First-principles data

compound, system, method, remark, minimum xenon ion kinetic energy to reach the recoil threshold for any stable defect [eV], electron beam energy threshold for any lasting displacement damage [keV]
molybdenum disulfide (MoS₂), "primary knock-on sulfur atom, 2H polytype, bonded to 3 Mo, 150-atom cell at 0 K, at r2SCAN+rVV10's lattice, kicked about 3° off the line of one of its bonds, away from that neighbour, 98° from pointing at a bonded neighbour, 133° from the c axis, on a line that passes 0.2 Å from the S atom 4.8 Å ahead", r2SCAN molecular dynamics, not checked against measurements; from the kinematics of one head-on collision with a free atom, 13.8, 114